{"formula": "Ba3Sb2O6", "sg": "P-1", "xc": "DFT-r2SCAN", "elastic constant (C24) [GPa]": -6.1, "elastic constant (C25) [GPa]": -1.8, "elastic constant (C26) [GPa]": 3.0, "elastic constant (C34) [GPa]": -5.4, "elastic constant (C35) [GPa]": -0.9, "elastic constant (C36) [GPa]": 1.0}